Within r²SCAN+rVV10, Tl2OsBr6 (I4/mmm) is found to have a theoretical direct band gap of 0.44 eV and a theoretical Eg^SOC of 0.00 eV. Within HSE06, MoO₄Sr (C2/m) is found to have a theoretical direct band gap of 5.64 eV and a theoretical Eg^SOC of 5.64 eV. Ra2ScTaO6 (Fm-3m) was studied in HSE06, where its theoretical direct band gap equals 4.70 eV, its theoretical Eg^SOC equals 4.55 eV and its theoretical spin-orbit-corrected direct band-gap energy equals 4.55 eV. Cd₂Cs₂MgSe₄ (C2/m) was studied in HSE06, where its theoretical direct band gap equals 2.60 eV and its theoretical Eg^SOC equals 2.52 eV. CoMnWO6 (P-31c) was studied in HSE06, where its theoretical direct band gap equals 2.93 eV and its theoretical Eg^SOC equals 2.78 eV. CdCl₆RbSc (P3̄1c) was studied in HSE06, where its theoretical direct band gap equals 5.27 eV and its theoretical Eg^SOC equals 5.25 eV. F₆In₂Ti (C2/m) was studied in r²SCAN+U+rVV10, where its theoretical direct band gap equals 1.64 eV. Within HSE06, K₄MnS₄ (P4₂/nmc) is found to have a theoretical direct band gap of 0.76 eV. Within HSE06, Br₆LiRb₂V (C2/m) is found to have a theoretical direct band gap of 2.77 eV. MgMoN2 (P63/mmc) was studied in GW (G0W0 from r²SCAN), where its theoretical direct band gap equals 2.24 eV, its QP renormalization factor Z_VBM equals 0.76, its QP renormalization factor Z_CBM equals 0.76, its theoretical Eg^SOC equals 1.29 eV and its theoretical spin-orbit-corrected direct band-gap energy equals 2.18 eV. Within HSE06, BBr3 (P63/m) is found to have a theoretical direct band gap of 5.18 eV and a theoretical Eg^SOC of 4.78 eV. Mn(SO₄)₂·2H₂O (P1̄) was studied in HSE06, where its theoretical direct band gap equals 3.06 eV. Within HSE06, KRu(SO4)2 (C2/m) is found to have a theoretical direct band gap of 2.42 eV. B₂CeCrO₆ (R3̄) was studied in HSE06, where its theoretical direct band gap equals 3.68 eV. Within HSE06, CuFrH₄ (C2/m) is found to have a theoretical direct band gap of 2.81 eV, a theoretical Eg^SOC of 2.71 eV and a theoretical spin-orbit-corrected direct band-gap energy of 2.80 eV. BeSeO₃·H₂O (P2₁2₁2₁) was studied in HSE06, where its theoretical direct band gap equals 6.58 eV and its theoretical Eg^SOC equals 6.57 eV. Within HSE06, LiZnAsO4·H2O (Pna21) is found to have a theoretical direct band gap of 5.46 eV and a theoretical Eg^SOC of 5.36 eV. Within HSE06, O₆Rb₂SnY₂ (C2/m) is found to have a theoretical direct band gap of 4.92 eV, a theoretical Eg^SOC of 4.73 eV and a theoretical spin-orbit-corrected direct band-gap energy of 4.92 eV. Within HSE06, Ba₂BrN (R3̄m) is found to have a theoretical direct band gap of 1.91 eV and a theoretical Eg^SOC of 1.90 eV. Cl₇InK₂Sn₂ (Imm2) was studied in HSE06, where its theoretical direct band gap equals 2.84 eV, its theoretical Eg^SOC equals 2.73 eV and its theoretical spin-orbit-corrected direct band-gap energy equals 2.73 eV. Ba₃Bi₄Ga₂ (C2/c) was studied in HSE06, where its theoretical direct band gap equals 0.42 eV and its theoretical Eg^SOC equals 0.00 eV. Within GW (G0W0 from r²SCAN), O₄SSn (Pnma) is found to have a theoretical direct band gap of 6.72 eV, a QP renormalization factor Z_VBM of 0.81, a QP renormalization factor Z_CBM of 0.84, a theoretical Eg^SOC of 6.52 eV and a theoretical spin-orbit-corrected direct band-gap energy of 6.68 eV. Within HSE06, NaHf2(AsO4)3 (R-3c) is found to have a theoretical direct band gap of 6.20 eV, a theoretical Eg^SOC of 6.20 eV and a theoretical spin-orbit-corrected direct band-gap energy of 6.20 eV. Au₂Bi₂Cs₃Rb (Pm) was studied in HSE06, where its theoretical direct band gap equals 1.39 eV, its theoretical Eg^SOC equals 1.37 eV and its theoretical spin-orbit-corrected direct band-gap energy equals 1.42 eV. Within HSE06, Ca₂Cl₇Fr₃ (I4/mmm) is found to have a theoretical direct band gap of 6.39 eV, a theoretical Eg^SOC of 6.25 eV and a theoretical spin-orbit-corrected direct band-gap energy of 6.28 eV. SrHgGeS4 (Ama2) was studied in HSE06, where its theoretical direct band gap equals 2.91 eV, its theoretical Eg^SOC equals 2.88 eV and its theoretical spin-orbit-corrected direct band-gap energy equals 2.88 eV. Within GW (G0W0 from r²SCAN), Li3VO4·8H2O (P1) is found to have a theoretical direct band gap of 7.30 eV, a QP renormalization factor Z_VBM of 0.77 and a QP renormalization factor Z_CBM of 0.76. Within HSE06, Fr₃H₇Mg₂ (I4/mmm) is found to have a theoretical direct band gap of 4.19 eV, a theoretical Eg^SOC of 3.59 eV and a theoretical spin-orbit-corrected direct band-gap energy of 4.17 eV. HMnO₇P₂ (P2₁/c) was studied in HSE06, where its theoretical direct band gap equals 3.76 eV. Within GW (G0W0 from r²SCAN), Al₃InSb₄ (P4̄3m) is found to have a theoretical direct band gap of 1.69 eV, a QP renormalization factor Z_VBM of 0.78, a QP renormalization factor Z_CBM of 0.79, a theoretical Eg^SOC of 1.46 eV and a theoretical spin-orbit-corrected direct band-gap energy of 1.48 eV. C₃H₉Br₂N (P2₁/c) was studied in HSE06, where its theoretical direct band gap equals 5.72 eV and its theoretical Eg^SOC equals 5.63 eV. Within GW (G0W0 from HSE06), LaZnSbO (P4/nmm) is found to have a theoretical direct band gap of 0.89 eV, a QP renormalization factor Z_VBM of 0.80 and a QP renormalization factor Z_CBM of 0.80.